At the DFT-r2SCAN level, Ca$_{2}$HgO$_{3}$ (R-3m) (in the Cd$_{2}$HgO$_{3}$ lattice) (remark: without LO-TO splitting) shows a highest-frequency Γ mode without LO–TO splitting of 712 cm^-1. According to AM05, ordered Hf$_{0.5}$Zr$_{1.5}$Pt (P4mm) has a theoretical band gap E$_{g}$ of 0.00 eV.